[HSE06 hybrid DFT] V2PtC (space group R3m): atomic volume = 11.5 Å^3/atom